At the DFT-r2SCAN level, the S_O–Li_Zn pair in wurtzite zinc oxide (minimum-energy configuration at every charge state) (remark: not checked against measurements) shows a ΔV_rel (q = +1, EF = EV) of 10.9 Å3, an Ω_rel for q = +1 with EF at the conduction-band minimum of 12.6 Å3, a strain derivative of the defect formation energy, dE_f/dε, for biaxial tension in the (001) plane, q = +1, EF at the VBM of -141 meV/%, a strain derivative of the defect formation energy for uniaxial stress along [100] (tensile strain positive), charge state +1, EF at the VBM, minimum over defect orientations of -44 meV/% and a strain coefficient of the formation energy (tension positive) for uniaxial loading along [100] with free lateral relaxation, most positive over orientations, charge +1, Fermi level at EV of -33 meV/%.
At the DD-r2SCAN level, Bi_Ge in diamond-cubic germanium (minimum-energy configuration at every charge state) shows a ΔV_rel (q = +1, EF = EV) of 17.6 Å3, an Ω_rel for q = +1 with EF at the conduction-band minimum of 25.4 Å3, a strain derivative of the defect formation energy, dE_f/dε, for biaxial tension in the (001) plane, q = +1, EF at the VBM of -106 meV/% and a linear coefficient of E_f(ε) for uniaxial stress in the [110] direction, ε > 0 in tension, charge state +1, εF at the VBM of -52 meV/%.
According to DFT-r2SCAN, V_Zn in zinc-blende ZnSe (minimum-energy configuration at every charge state) (remark: not checked against measurements) has an Ω_rel at q = 0 of -0.4 Å3, a min. slope of formation energy vs. (001) biaxial tensile strain across orientational variants of the defect, charge 0 of -33 meV/%, a maximum dE_f/dε over defect orientations for biaxial tensile strain in the (001) plane, charge state 0 of 71 meV/%, a minimum ∂E_form/∂ε over orientations, uniaxial tension along [110] with lateral relaxation, charge state 0 of -17 meV/% and a rate of change of the formation energy with uniaxial-stress tensile strain along [110], q = 0, highest value over orientations of 64 meV/%.
According to DD-r2SCAN, the Si_Ge–Ga_Ge pair in rutile germanium dioxide (minimum-energy configuration at every charge state) (remark: not checked against measurements) has a ΔV_rel (q = +1, EF = EV) of 1.1 Å3 and an Ω_rel for q = +1 with EF at the conduction-band minimum of 9.5 Å3.
At the DD-r2SCAN level, the H_i–La_Hf pair in hafnium silicate (space group #141) (minimum-energy configuration at every charge state) (remark: not checked against measurements) shows a ΔV_rel (q = +2, EF = EV) of 20.1 Å3 and an Ω_rel for q = +2 with EF at the conduction-band minimum of 27.9 Å3.
According to DD-r2SCAN, C on B's site next to C on B's site in BN (space group F-43m) (in its lowest form at each charge) (remark: the pair may not be bound; not checked against measurements) has a ΔV_rel (q = +2, EF = EV) of -2.1 Å3, an Ω_rel for q = +2 with EF at the conduction-band minimum of -0.9 Å3, a minimum dE_f/dε over defect orientations for biaxial tensile strain in the (001) plane, q = +2, EF at the VBM of 79 meV/%, an upper bound over defect orientations of the formation energy change per unit tensile biaxial strain in the (001) plane, charge +2, Fermi level at VBM of 92 meV/%, a strain derivative of the defect formation energy for uniaxial stress along [110] (tensile strain positive), charge state +2, EF at the VBM, minimum over defect orientations of 40 meV/% and a strain coefficient of the formation energy (tension positive) for uniaxial loading along [110] with free lateral relaxation, most positive over orientations, charge +2, Fermi level at EV of 51 meV/%.
According to DFT-r2SCAN, Ag_i in zinc-blende gallium arsenide (minimum-energy configuration at every charge state) has a ΔV_rel (q = +1, EF = EV) of 18.2 Å3, an Ω_rel for q = +1 with EF at the conduction-band minimum of 36.0 Å3, a strain derivative of the defect formation energy, dE_f/dε, for biaxial tension in the (001) plane, q = +1, EF at the VBM of -95 meV/% and a linear coefficient of E_f(ε) for uniaxial stress in the [110] direction, ε > 0 in tension, charge state +1, εF at the VBM of -46 meV/%.
At the DFT-r2SCAN level, Br at a vacancy trap on the Al sublattice of platinum dialuminide (space group #225) (Br adjacent to 4 Pt and 6 Al) (remark: rough, from a coarse k-mesh) shows a defect relaxation volume of 10.4 Å3.